Simulation summary

Calculations on Ce3 In3 Ru2 (C2/m) with r2SCAN meta-GGA yield an E<sub>form</sub> of -0.62 eV per atom.

Calculations on Bi4 Ni3 (C2/m) with r2SCAN meta-GGA yield a closest Ni–Bi contact distance of 2.64 angstrom and a Ni–Ni nearest-neighbor distance of 2.65 angstrom.

Calculations on Co1 In8 Mg2 (P4/mmm) with r2SCAN meta-GGA yield a ħω_p of 4.65 eV, a Fermi velocity v<sub>F</sub> (rms) of 7.16 ×10⁵ m/s, a ρλ of 17.6 ×10⁻¹⁶ Ω m², a minimum plasma frequency of 3.52 eV, a maximum plasma frequency of 5.12 eV and a ρλ product along the best axis of 15.1 ×10⁻¹⁶ Ω m².

With r2SCAN meta-GGA, we obtain for SmCo4B4 (P42/n) a size of the B NMR quadrupolar coupling C<sub>Q</sub> of 1.17 MHz and a highest B NQR frequency of 0.611 MHz.

With r2SCAN meta-GGA, we obtain for ordered Hf<sub>0.2</sub>Zr<sub>0.8</sub> (Imma) an unscreened free-carrier plasma energy ħω_p of 3.67 eV, a lowest unscreened intraband plasma energy over electric-field directions of 3.24 eV, a lowest plasmon energy of 8.06 eV, a plasmonic figure of merit −ε′/ε″ at 633 nm of 0.09, a percentage of solar radiation absorbed by an opaque slab of 39 % and a luminous transmittance of a 10 nm thick film of 20 %.

With r2SCAN+rVV10, we obtain for Cs2 F1 H1 (R-3m) an electric field gradient V<sub>zz</sub> at Cs of -0.21 ×10²¹ V/m², an asymmetry parameter η of the Cs EFG tensor of 0.00, a size of the Cs NMR quadrupolar coupling C<sub>Q</sub> of 0.017 MHz, a highest Cs NQR frequency of 0.004 MHz, an electric field gradient V<sub>zz</sub> at H of 0.013 ×10²¹ V/m² and an asymmetry parameter η of the H EFG tensor of 0.00.

With r2SCAN+rVV10 shifted to the HSE06 gap, we obtain for K2Mg2BiSb (P4mm) a refractive index in the long-wavelength limit of 2.82, an ion-clamped dielectric constant of 7.97, a refractive index n (λ = 589 nm) of 3.41, a Δn(λ → ∞) of 0.099, a Δn at 589 nm of 0.042 and a photon energy at which the direct absorption coefficient reaches 1 μm⁻¹ of 1.59 eV.

With HSE06 hybrid DFT, we obtain for Bi1 F1 O2 Zn1 (P2<sub>1</sub>/m) a calculated E<sub>g</sub> of 4.42 eV.

Calculations on Al3 Ir2 Rh1 Zr3 (P-62m) with r2SCAN meta-GGA yield an atomic volume of 17.2 Å^3/atom.

With r2SCAN meta-GGA, we obtain for Y10In3Sn3 (P-62m) an avg. Bader charge (Y) of 1.37 e, an avg. Bader charge (In) of -2.31 e and an avg. Bader charge (Sn) of -2.26 e.

Calculations on CsPbRuBr6 (C2) with r2SCAN+rVV10 yield a magnetization M of 0.11 μB per atom.

With r2SCAN+U, we obtain for Cl2 Cu3 H6 Ni1 O6 (R-3m) a formation energy relative to the convex hull of 0.0 meV atom⁻¹ and a volumetric mass density of 3.74 g/cm³.